Simulation summary

Q: What does DFT-HSE06 give for the Mg-Zn-Ga compound Mg₄ZnGa [P4/mmm] (+3% uniaxial strain parallel to [100])?
A: The theoretical energy band gap is 0.0 eV.